formula  symmetry  functional  formation energy [eV/atom]
CaCuZnAl3  P-6m2  r²SCAN  -0.29
LiMoF4  P21/c  r²SCAN+U+rVV10  -2.91
perovskite ZnGeO3  Pnma  r²SCAN  -1.67
KMn4GeAs2  P4/mmm  r²SCAN  -0.44
Cu4Ge3O8  R-3m  r²SCAN  -1.18
Cr4RuC4  R3m  r²SCAN  0.15
TaV5Si2  P-4m2  r²SCAN  -0.44
(CO2)(BF3)(CF4)(ClO2F)2  C2  r²SCAN+D4  -1.41